First-principles data

According to PBEsol ΔSCF on r²SCAN geometries, an In-on-Zn substitution complexed with the Se vacancy in ZnSe (zinc(II) selenide) (charge +1, atom: Se with 3 Zn at 2.43 to 2.47 Å and 1 In at 2.84 Å, 2.8 Å from the defect) (remark: such values missed their lab check, which had only other elements) has a Se 3d core-level binding energy shift from the defect-free crystal of 0.05 eV.